Sc2CoAl8 (P4/mmm) / PBEsol+DMFT / largest long-lived d-shell local moment in the paramagnetic state: 0.067 μ_B / largest instantaneous d-shell magnetic moment: 1.298 μ_B / ratio of the quasiparticle effective mass to the band mass: 1.055
Ge2 V1 (Fddd) / PBEsol+DMFT / largest long-lived d-shell local moment in the paramagnetic state: 0.349 μ_B / largest instantaneous d-shell magnetic moment: 1.921 μ_B / ratio of the quasiparticle effective mass to the band mass: 1.325
Pt2 S3 Se3 Ti1 (P3m1), (0001) biaxial strain, ε = -4.5% / PBEsol+DMFT / largest long-lived d-shell local moment in the paramagnetic state: 0.038 μ_B / largest instantaneous d-shell magnetic moment: 1.471 μ_B / ratio of the quasiparticle effective mass to the band mass: 1.092
Fe3 Rh2 (I4/mmm) / PBEsol+DMFT / largest long-lived d-shell local moment in the paramagnetic state: 2.745 μ_B / largest instantaneous d-shell magnetic moment: 2.925 μ_B
Ga1 Rh4 Ti1 Zn2 (P4/mmm) / PBEsol+DMFT / largest long-lived d-shell local moment in the paramagnetic state: 0.030 μ_B / largest instantaneous d-shell magnetic moment: 1.526 μ_B / ratio of the quasiparticle effective mass to the band mass: 1.116
Ba1 Nb1 O6 Sr1 Zr1 (F4̄3m) / PBEsol+DMFT / largest long-lived d-shell local moment in the paramagnetic state: 0.270 μ_B / largest instantaneous d-shell magnetic moment: 1.462 μ_B / ratio of the quasiparticle effective mass to the band mass: 1.261
Co1 S3 Ti2 (P6₃22) / PBEsol+DMFT (remark: not the ground state) / largest long-lived d-shell local moment in the paramagnetic state: 1.784 μ_B / largest instantaneous d-shell magnetic moment: 1.915 μ_B
PdAgO2 (C2/m) / PBEsol+DMFT / largest long-lived d-shell local moment in the paramagnetic state: 0.029 μ_B / largest instantaneous d-shell magnetic moment: 1.129 μ_B
Ba2TiNbO6 (Fm-3m) / PBEsol+DMFT / largest long-lived d-shell local moment in the paramagnetic state: 0.166 μ_B / largest instantaneous d-shell magnetic moment: 1.425 μ_B / ratio of the quasiparticle effective mass to the band mass: 1.271
Fe1 O4 Ta1 (I4̄m2), ε_biax = -3.6% in the (001) plane, all other strains zero / PBEsol+DMFT / largest long-lived d-shell local moment in the paramagnetic state: 4.655 μ_B / largest instantaneous d-shell magnetic moment: 4.687 μ_B
LiFeO3 (R-3) / PBEsol+DMFT / largest long-lived d-shell local moment in the paramagnetic state: 2.773 μ_B / largest instantaneous d-shell magnetic moment: 3.050 μ_B
P2 Ru2 Y1 (I4/mmm) / PBEsol+DMFT / largest long-lived d-shell local moment in the paramagnetic state: 0.073 μ_B / largest instantaneous d-shell magnetic moment: 1.440 μ_B / ratio of the quasiparticle effective mass to the band mass: 1.072
Ag1 Cu1 O10 Te4 (P1̄) / PBEsol+DMFT / largest long-lived d-shell local moment in the paramagnetic state: 0.835 μ_B / largest instantaneous d-shell magnetic moment: 0.942 μ_B
Pd2 Pt1 (P3̄m1), (0001) biaxial strain, ε = +3% / PBEsol+DMFT / largest long-lived d-shell local moment in the paramagnetic state: 0.098 μ_B / largest instantaneous d-shell magnetic moment: 0.733 μ_B / ratio of the quasiparticle effective mass to the band mass: 1.115
SrNiSn3 (Fmm2) / PBEsol+DMFT / largest long-lived d-shell local moment in the paramagnetic state: 0.035 μ_B / largest instantaneous d-shell magnetic moment: 0.935 μ_B / ratio of the quasiparticle effective mass to the band mass: 1.072
C1 Nb2 (Pnnm) / PBEsol+DMFT / largest long-lived d-shell local moment in the paramagnetic state: 0.000 μ_B / largest instantaneous d-shell magnetic moment: 1.687 μ_B / ratio of the quasiparticle effective mass to the band mass: 1.075
Hf1 Sn1 Ti2 (Cmcm) / PBEsol+DMFT / largest long-lived d-shell local moment in the paramagnetic state: 0.170 μ_B / largest instantaneous d-shell magnetic moment: 1.667 μ_B / ratio of the quasiparticle effective mass to the band mass: 1.172
WCoAl5 (P4/mmm) / PBEsol+DMFT / largest long-lived d-shell local moment in the paramagnetic state: 0.073 μ_B / largest instantaneous d-shell magnetic moment: 1.292 μ_B / ratio of the quasiparticle effective mass to the band mass: 1.046
Hf2 Se3 Te3 Ti1 (P3m1), at p = 1 GPa / PBEsol+DMFT / largest long-lived d-shell local moment in the paramagnetic state: 0.104 μ_B / largest instantaneous d-shell magnetic moment: 1.531 μ_B / ratio of the quasiparticle effective mass to the band mass: 1.088
C2 Co1 Lu1 (Amm2) / PBEsol+DMFT / largest long-lived d-shell local moment in the paramagnetic state: 0.127 μ_B / largest instantaneous d-shell magnetic moment: 1.421 μ_B / ratio of the quasiparticle effective mass to the band mass: 1.257
AlB2-type TiB₂ (P6/mmm), (101̄0) biaxial strain, ε = -1.2% / PBEsol+DMFT / largest long-lived d-shell local moment in the paramagnetic state: 0.038 μ_B / largest instantaneous d-shell magnetic moment: 1.554 μ_B / ratio of the quasiparticle effective mass to the band mass: 1.083
Ge4 Mn1 (Im3̄m) / PBEsol+DMFT / largest long-lived d-shell local moment in the paramagnetic state: 2.225 μ_B / largest instantaneous d-shell magnetic moment: 2.738 μ_B
Ge1 Ti1 (P6̄m2) / PBEsol+DMFT / largest long-lived d-shell local moment in the paramagnetic state: 0.905 μ_B / largest instantaneous d-shell magnetic moment: 1.771 μ_B / ratio of the quasiparticle effective mass to the band mass: 1.737
Br1 Cl5 Mn1 Rb2 (I4mm) / PBEsol+DMFT / largest long-lived d-shell local moment in the paramagnetic state: 3.274 μ_B / largest instantaneous d-shell magnetic moment: 3.483 μ_B
La1 Mn1 Nb1 O6 (P312) / PBEsol+DMFT / largest long-lived d-shell local moment in the paramagnetic state: 2.945 μ_B / largest instantaneous d-shell magnetic moment: 3.147 μ_B
Ga1 Mo1 Sb1 (I4mm) / PBEsol+DMFT / largest long-lived d-shell local moment in the paramagnetic state: 0.000 μ_B / largest instantaneous d-shell magnetic moment: 1.732 μ_B / ratio of the quasiparticle effective mass to the band mass: 1.087
C1 N1 Ti2 (I4₁/amd) / PBEsol+DMFT / largest long-lived d-shell local moment in the paramagnetic state: 0.012 μ_B / largest instantaneous d-shell magnetic moment: 1.472 μ_B / ratio of the quasiparticle effective mass to the band mass: 1.114
Fe3 Ge2 Mn1 Ni2 (Fmmm) / PBEsol+DMFT / largest long-lived d-shell local moment in the paramagnetic state: 2.937 μ_B / largest instantaneous d-shell magnetic moment: 3.232 μ_B
Al3 Ni1 Rh2 (P4/mmm) / PBEsol+DMFT / largest long-lived d-shell local moment in the paramagnetic state: 0.081 μ_B / largest instantaneous d-shell magnetic moment: 1.114 μ_B / ratio of the quasiparticle effective mass to the band mass: 1.149
Ir5 Mn1 (P2/m) / PBEsol+DMFT / largest long-lived d-shell local moment in the paramagnetic state: 2.167 μ_B / largest instantaneous d-shell magnetic moment: 2.853 μ_B
C3 Si1 Ti1 V1 (P3m1) / PBEsol+DMFT / largest long-lived d-shell local moment in the paramagnetic state: 0.126 μ_B / largest instantaneous d-shell magnetic moment: 1.658 μ_B / ratio of the quasiparticle effective mass to the band mass: 1.108
Ru2Ag (R32) / PBEsol+DMFT / largest long-lived d-shell local moment in the paramagnetic state: 0.361 μ_B / largest instantaneous d-shell magnetic moment: 1.636 μ_B / ratio of the quasiparticle effective mass to the band mass: 1.371